Compound; System; Method; Remark; Spring constant along the Cd–C axis for each of the 3 nearest C atoms [eV/Å²]; Spring constant along the line from cadmium to the 4th closest carbon atom [eV/Å²]
4H-SiC; cadmium atom occupying a silicon lattice site, 4H, Si(h) site, charge state +1, 3 unpaired electrons; PBEsol; "its small supercell probably lowers the symmetry; from a small supercell, whose images affect the defect strongly; sensitive to a small gap between the defect's levels"; 7.1; 6.6